| crystal | space group | theory | shear modulus G [GPa] | E-modulus [GPa] | ν | ρ [g cm⁻³] | B [GPa] | Ranganathan–Ostoja-Starzewski anisotropy index |
|---|---|---|---|---|---|---|---|---|
| Ta$_2$Cr$_3$Cu | P6$_3$/mmc, hexagonal | r2SCAN meta-GGA | 82.0 | 216 | 0.31 | 11.8 | 190 | 0.23 |